DFT results

We ran r2SCAN+U+rVV10 on CoThI$_{6}$ in No. 146 and found that its density is 5.45 g/cc and its formation energy with respect to competing phases is 33 meV per atom.